Crystal & Space group & Case & Theory & Band gap of the bands used, in HSE06 with spin-orbit coupling, negative for an overlap [eV] \\
\hline
Y$_2$TeSe$_2$ & Immm, #71 & temperature: 300, bands: hse06, doping: 19 & r2SCAN's bands fitted to HSE06's (with spin-orbit coupling) & 1.76 \\
Na$_2$AuP (sodium gold phosphide) & Cmcm, #63 & temperature: 600, bands: hse06, doping: 19 & r2SCAN's bands fitted to HSE06's (with spin-orbit coupling) & 0.68 \\
CuAu$_3$Ga$_2$Al$_2$Te$_8$ & P$\bar{4}$, #81 & temperature: 600, bands: hse06, doping: 19 & r2SCAN's bands fitted to HSE06's (with spin-orbit coupling) & 0.82 \\
WSi (tungsten silicide) & P$\bar{6}$m2, #187 & - & r2SCAN's bands fitted to HSE06's (with spin-orbit coupling) & -1.03 \\
Ba$_3$Bi$_2$O (barium bismuth oxide) & Pbam, #55 & temperature: 300, bands: hse06, doping: 20 & r2SCAN's bands fitted to HSE06's (with spin-orbit coupling) & 0.38 \\
CaZn2As2 & P-3m1 & temperature: 600, bands: hse06, doping: 19 & r2SCAN's bands fitted to HSE06's (with spin-orbit coupling) & 1.18 \\
hexagonal GST124 & R$\bar{3}$m, #166 & temperature: 600, bands: hse06, doping: 20 & r2SCAN's bands fitted to HSE06's (with spin-orbit coupling) & 0.21 \\
HfTeSe & P3m1, #156 & temperature: 300, bands: hse06, doping: 20 & r2SCAN's bands fitted to HSE06's (with spin-orbit coupling) & 0.12 \\